clean TiN(100), reaction LaCp3 → La(C5H5)2* + C5H5* (LaCp3 = tris(cyclopentadienyl)lanthanum) at a full inhibitor layer of aniline (bound by aniline → C6H6N* + ½ H2; 4.5 per nm²), 1.78 nm² supercell by rev-vdW-DF2//r2SCAN+rVV10 (remark: not checked against measurements; a surface atom is drawn up, over an unknown barrier; from a constrained structure, not a true saddle; its electronic state is in doubt) → transition-state energy relative to the adsorbed state 8.08 eV
hydroxylated monoclinic HfO2(-111) surface with 2.3 terminal and 2.3 bridging OH groups per nm², reaction Ru(EtCp)2 → Ru(EtCp)* + EtCp* (Ru(EtCp)2 = bis(ethylcyclopentadienyl)ruthenium), 1.31 nm² supercell by optB88-vdW//r2SCAN+rVV10 (remark: r2SCAN+rVV10 missed its lab check on barriers) → transition-state energy relative to the adsorbed state 2.54 eV, E_TS relative to the separated reactants 1.38 eV
α-cristobalite SiO2(101) surface with 4.9 Si-H groups per nm², reaction Si-H* + Hf(MeCp)2Me(OMe) → Si-Hf(MeCp)2(OMe)* + CH4 (Hf(MeCp)2Me(OMe) = methoxo(methyl)bis(methylcyclopentadienyl)hafnium), 1.63 nm² supercell by rev-vdW-DF2//r2SCAN+rVV10 (remark: r2SCAN+rVV10 missed its lab check on barriers) → transition-state energy relative to the adsorbed state 1.72 eV, E_TS relative to the separated reactants 1.16 eV